According to r²SCAN, interstitial Cl in tetragonal BaTiO3 (P4mm) (remark: the perfect host is probably unstable at 0 K; the guest may have taken a host atom's site) has a shortest Cl–Ti bond length, q = +1 of 2.35 Å and a shortest Cl–Ti bond length, q = -1 of 2.39 Å.
According to ωB97M-V//ωB97X-D3(BJ), the gas-phase dissociation GaMe(iPr)⁻ → GaMe + iPr⁻ (remark: not checked against measurements) has a dissociation energy D_0 of 2.32 eV.